Calculated properties

Calculations on CaO2 in Immm with DFT (r2SCAN) (remark: without LO-TO splitting) yield a highest zone-center phonon of 903 cm-1.
Calculations on NbWCN in Pmn2_1 with DFT (r2SCAN) yield a density of states within about 0.2 eV of the Fermi level of 0.111 states/eV per atom.
With PBE0-1/3, we obtain for MgInAlTe4 in I-4 (+2% uniaxial strain along [100]) a calculated band gap of 3.4 eV.
Calculations on VWO5 in Amm2 with SCAN yield a calculated band gap of 0.0 eV.
With PET-OMAD-S (machine-learned potential), we obtain for Ti4CSb2N in P-3m1 a volume of 14 Å³/atom.
With DFT (LDA), we obtain for RuCu8 in I4/mmm (on the lattice of RuNi8) a density of states within about 0.2 eV of the Fermi level of 0.635 states/eV per atom.
With SOGGA11, we obtain for Rh2ZnAl in Fm-3m (+2% uniaxial strain along [001], other dimensions held) a calculated band gap of 0.0 eV.
Calculations on ordered Zn0.5Hg0.5Te in P3m1 (-3% biaxial strain in the (11-20) plane) with DFT-PBEsol yield a volume of 30 Å³/atom.
Calculations on SnW2Se6 in C2/m with r²SCAN+rVV10 (remark: without LO-TO splitting) yield a highest zone-center phonon of 299 cm-1.
With MACE-MPA-0 (machine-learned potential), we obtain for BaCu2P4 in Fddd (remark: without LO-TO splitting) a highest zone-center phonon of 336 cm-1.
With DFT (r2SCAN), we obtain for Pd2In3 in P-3m1 (-1.2% uniaxial strain along [0001]) a density of states within about 0.2 eV of the Fermi level of 0.283 states/eV per atom, an energy relative to the unstrained cell of 1.300 meV/atom and a uniaxial stress, positive in tension of -1.469 GPa.
With HISS, we obtain for Mg6Ga3Si2Ge in C2 (-0.8% biaxial strain in the (001) plane) a calculated band gap of 0.0 eV.